DFT results

We ran r2SCAN on the (010) surface of Ca2GeS4 (space group Fddd) (12.1 Å film) and found that its ionization potential is 6.32 eV.
When the (100) surface of BaNiO2 (space group Cmcm) (14.1 Å film) is calculated with r2SCAN, the ionization potential is 3.06 eV.
We ran HSE06 on the (001) surface of potassium hexabromoiridate(IV) (space group #12) (11.9 Å thick film) and found that its ionization potential is 6.60 eV.
We ran PBEsol on MgY$_{2}$HfO$_{6}$ (010) (space group #14) (8.5 Å thick film) and found that its ionization potential is 5.83 eV.
We ran HSE06+D3 on an atomically thin sheet of ruthenium diselenide (space group #12) (1L) and found that its ionization potential is 5.87 eV.
We ran LDA on the Te$_{\mathrm{Zr}}^{0}$ defect in a sheet of ZrTeS$_{4}$ (36 atoms/cell) and found that its ionization potential is 6.40 eV.
We ran HSE06 on InGa$_{3}$N$_{2}$As$_{2}$ (010) (space group #8) (7.2 Å thick film) and found that its ionization potential is 5.20 eV.
We ran PBEsol on the (010) surface of CdZn3S4 (space group Cm) (7.7 Å film) and found that its ionization potential is 6.15 eV.
When ordered Mg$_{0.5}$Cd$_{0.5}$S (100) (space group #115) (10.2 Å thick film) is calculated with HISS, the ionization potential is 7.04 eV.
We ran HSE06 on the (010) surface of Ge3SiC (space group Cm) (7.3 Å film) and found that its ionization potential is 5.03 eV.
When the (100) surface of CdZn4S5 (space group Imm2) (3.8 Å film) is calculated with HSEsol, the ionization potential is 6.82 eV.
We ran HSEsol on the Va$_{\mathrm{Te}}^{0}$ defect (site 5 of 5) in a sheet of In$_{2}$Ga$_{4}$Te$_{5}$Se (36 atoms/cell) and found that its ionization potential is 5.58 eV.
We ran MGGAC on a (100) slab of SrB$_{2}$C$_{2}$ (approximately 8 Å in thickness, {110}-oriented with respect to the parent tetragonal axes) and found that its ionization potential is 4.40 eV.
We ran LDA on a (110) film of Al2Se3 (about 7 Å thick, with Te for the outermost Se) and found that its ionization potential is 5.79 eV.
We ran r2SCAN on a (010) film of Tl4InI5 (about 10 Å thick, with Ag for the outermost In) and found that its ionization potential is 5.20 eV.
When BeZnGe$_{2}$As$_{4}$ (100) (space group #82) (8.3 Å thick film) is calculated with HSE06, the ionization potential is 5.30 eV.